[r2SCAN shifted to the HSE06 gap] Zn2MnPN4 (I-42m, #121): refractive index at 589 nm (E ⊥ c) = 1.79, refractive index for 589 nm light polarised parallel to the c-axis = 2.72
[r2SCAN shifted to the HSE06 gap with spin–orbit coupling] W3MoTe4Se4 (P3m1, #156): refractive index at 589 nm (E ⊥ c) = 4.55, refractive index for 589 nm light polarised parallel to the c-axis = 3.60
[r2SCAN shifted to the HSE06 gap with spin–orbit coupling] Ca4BiSbO (I4mm): refractive index at 589 nm (E ⊥ c) = 3.38, refractive index for 589 nm light polarised parallel to the c-axis = 3.35
[r2SCAN+rVV10 shifted to the HSE06 gap] C16H20S2Si2 (P2_1/c, #14): principal index of refraction at λ = 589 nm with vibration direction 42° from c = 1.69, nb(589 nm) = 1.92, principal refractive index at 589 nm (23° from a) = 2.54
[r2SCAN shifted to the HSE06 gap] Sr2MgRhO6 (I4/m): refractive index at 589 nm (E ⊥ c) = 2.37, refractive index for 589 nm light polarised parallel to the c-axis = 1.76
[r2SCAN shifted to the HSE06 gap] K9Sm3Si12O32F2 (P-1, #2): n (λ = 589 nm, E at 25° to b) = 1.56, principal index of refraction at λ = 589 nm with vibration direction 23° from c = 1.56, principal refractive index at 589 nm (24° from a) = 1.57
[r2SCAN+U shifted to the HSE06 gap] RbFePaO4 (Imma, #74): refractive index at 589 nm for light polarized along a = 2.00, nb(589 nm) = 1.88, refractive index for 589 nm light polarised parallel to the c-axis = 2.02
[r2SCAN+rVV10 shifted to the HSE06 gap] C8H12O3 (P-1): principal index of refraction at λ = 589 nm with vibration direction 38° from c = 1.54, principal refractive index at 589 nm (8° from a) = 1.61, n (λ = 589 nm, E at 41° to b) = 1.64
[r2SCAN+rVV10 shifted to the HSE06 gap] CH6N2 (P2_1/c, #14): principal index of refraction at λ = 589 nm with vibration direction 8° from c = 1.57, nb(589 nm) = 1.58, RI at 589 nm (almost normal to the bc plane) = 1.59
[r2SCAN shifted to the HSE06 gap] Sm3GaO6 (Cmc2_1, #36): refractive index at 589 nm for light polarized along a = 1.96, nb(589 nm) = 1.96, refractive index for 589 nm light polarised parallel to the c-axis = 1.98
[r2SCAN shifted to the HSE06 gap with spin–orbit coupling] RbPbLaBr6 (P-31c, #163): refractive index at 589 nm (E ⊥ c) = 1.89, refractive index for 589 nm light polarised parallel to the c-axis = 1.84
[r2SCAN shifted to the HSE06 gap] BaZnSnF6 (P3, #143): refractive index at 589 nm (E ⊥ c) = 1.72, refractive index for 589 nm light polarised parallel to the c-axis = 1.67